Task: estimate the PBEsol result for WMo3 (Immm).
Answer: unit cell dimension a 3.133 Å, unit cell dimension b 4.437 Å, lattice constant c 8.887 Å, mass density 12.68 g/cc and average distance from each atom to its closest neighbor 2.716 Å

Q: What does SCAN give for cubic RuSrO3 (Pm-3m, No. 221) (remark: doubtful)?
A: The magnetic moment is 0.41 μB per atom.
In the lab, RuSrO3 (orthorhombic) shows a saturation moment per atom of 0.28 μB (low temperature).

Q: What does vdW-DF2 give for NaK5S3 (P-62m, No. 189) (remark: without LO-TO splitting)?
A: The highest phonon wavenumber at q = 0 (without LO–TO splitting) is 297 1/cm.

Task: estimate the LDA result for MoNbSe2S2 (P3m1, No. 156) (ordered, space group P3m1, 40% unlike pairs).
Answer: computed VBM–CBM gap 0.00 eV

Q: What does PBE give for a two-dimensional crystal of SnZrSe2Te2 (in-plane strain: -3%, biaxial)?
A: The electronic DOS in a window of about ±0.2 eV centered on the Fermi energy is 0.272 states/eV per atom, the strain-induced change in total energy is 17.09 meV atom⁻¹ and the avg. in-plane σ_2D (tension > 0) is -2.091 N/m.

Task: estimate the PBE result for PbSiC2 (R3m, No. 160) ((0001)-plane biaxial strain: -1%).
Answer: ε_⊥ (normal to the (0001) plane) 0.331 %

Task: estimate the PBE result for NbW2C3 (P-3m1, No. 164) (in the unit cell of Ta2NbC3).
Answer: average distance from each atom to its closest neighbor 2.220 Å and average distance from the W site to its 6 nearest neighbors 2.225 Å

Q: What does PBE give for Al9MnNd (P63/mmc, No. 194)?
A: The atomic volume is 17.8 Å3/atom.